Q: What does HSE06 on r2SCAN geometries give for an O atom (bonded to 2 In and 1 Zn; 2.86 Å from the defect) at an O vacancy (charge +2; the missing O was bonded to 1 In, 1 Ga and 1 Zn; nearest metals Zn at 2.0 Å, Ga at 2.3 Å, In at 2.5 Å, Ga at 3.1 Å and Ga at 3.3 Å) in amorphous form of InGaZnO$_{4}$ (remark: such values missed their lab check; a learned potential made the glass)?
A: The quadrupole coupling C_Q of ¹⁷O is 5.03 MHz.

Q: What does DFT (r2SCAN) give for an O atom (bonded to 3 In and 1 Ga at 2.11 to 2.26 Å) in amorphous mixed oxide of indium, gallium and zinc in the atomic proportions 3:1:2 (quenched, defect-free, sample ID 2) (remark: such values missed their lab check; a learned potential made the glass; the sign means little, as η is near 1)?
A: The quadrupole coupling C_Q of ¹⁷O is -2.48 MHz and the field-gradient asymmetry η is 0.91.